Calculated properties

When rocksaline MgWN<sub>2</sub> is calculated with r2SCAN, the directionally averaged hole effective mass (harmonic mean) is 0.370 m₀.
When BeCd3S2Te2 (R3m) is calculated with PBEsol (remark: doubtful: the gap is so narrow that the bands may be crossed or inverted), the theoretical direct band gap is 0.090 eV.
When B2 Ni3 Pt2 (C2/m) is calculated with MACE-MPA-0 (machine-learned potential), the average volume per atom is 10.7 Å³/atom.
When C<sub>6</sub>H<sub>4</sub>BrNO (P2<sub>1</sub>) is calculated with rVV10, the theoretical direct band gap is 0.613 eV.